Calculated properties

Crystal; Space group; System; Theory; Remark; Overall reaction energy per atom removed [eV]
LaCl3(10-10); -; reaction La* + 3 Cl* + HCOOH(g) → La vacancy + LaCl2(HCOO)(g) + HCl(g) at a top La atom (originally bonded to 8 Cl), 1.96 nm² cell; rev-vdW-DF2//r²SCAN+rVV10; r2SCAN+rVV10 missed its lab check on which materials etch; 4.27
bulk CuBr crystal; F-43m; etch reaction CuBr(s) + HCl(g) → CuCl(g) + HBr(g); HSE06-D3(BJ)//r²SCAN+rVV10; only r2SCAN+rVV10 has a lab check's verdict; 2.90
α-AlF3(01-12) at its sixfold site; -; reaction Al* + 3 F* + 3 C2H6(g) → Al vacancy + Al(C2H5)3(g) + 3 HF(g) at a top Al atom (originally bonded to 6 F), 1.92 nm² cell; RPBE//r²SCAN+rVV10; r2SCAN+rVV10 missed its lab check on which materials etch; 9.31
bulk MnCl2 crystal; R-3m; etch reaction MnCl2(s) + THF(g) → MnCl2(THF)(g); ωB97M-V//r²SCAN+rVV10; only r2SCAN+rVV10 has a lab check's verdict; 1.38
fluorinated monoclinic HfO2(-111), with 18.3 F per nm²; -; "reaction Hf* + 4 F* + pyridine(g) → Hf vacancy + HfF4(py)(g) (py = pyridine) at a top Hf atom (originally bonded to 6 F; already out on the surface, 6.3 Å from its lattice site), in a rebuilt form of the surface, 1.31 nm² cell"; ωB97M-V//r²SCAN+rVV10; "not checked against measurements; the surface has many rebuilt forms, and lower ones may exist; the surface is metastable, as it has a lower form"; 1.40
NiF2(110); -; reaction Ni* + 2 F* + Si(CH3)3(OCH3)(g) → Ni vacancy + NiF(OCH3)(g) + SiF(CH3)3(g) at a top Ni atom (originally bonded to 5 F), 1.20 nm² supercell; rev-vdW-DF2//r²SCAN+rVV10; r2SCAN+rVV10 missed its lab check on which materials etch; 3.41
bulk HfF4 crystal; C2/c; etch reaction HfF4(s) + 2 CH3CN(g) → HfF4(CH3CN)2(g); ωB97M-V//r²SCAN+rVV10; only r2SCAN+rVV10 has a lab check's verdict; 1.41
bulk InF3 crystal; R-3c; etch reaction InF3(s) + 2 NMe3(g) → InF3(NMe3)2(g); ωB97M-V//r²SCAN+rVV10; only r2SCAN+rVV10 has a lab check's verdict; 0.38